Computed values

| crystal | symmetry | case | theory | remark | result |
|---|---|---|---|---|---|
| Al1 Ga1 O8 Sc2 Si1 | Cm | - | PBE | doubtful: it includes the strain energy of another functional's geometry | formation energy referenced to the C2/m phases of Sc2Ga2SiO8 and Sc2Al2SiO8 3.297 meV/atom |
| Br3 Zr1 | P63/mcm | substitutional titanium on the zirconium site, with 16.7% titanium | PBE+D3(BJ) | doubtful | density of states within about 0.4 eV of the Fermi energy 0.311 states/eV per atom; spin polarization near EF 32.04 %; M_tot per cell 0.792 μB; maximum local spin moment 0.550 μB |
| WMoSe3Te | P3m1 | I substituting for Te (next to 3 Mo), 1 in 6 | PBE+D3(BJ) | - | cell length a 3.326 Å; cell length c 26.01 Å; average distance from the impurity site to the 3 nearest atoms 2.775 Å; relative change in volume per atom 0.048 % |
| Cd1 Se3 Zn2 | P63mc | neutral zinc vacancy (site 2 of 2), 48-site supercell, all Δμ = 0 relative to the elemental phases | PBEsol | - | formation energy 3.1 eV |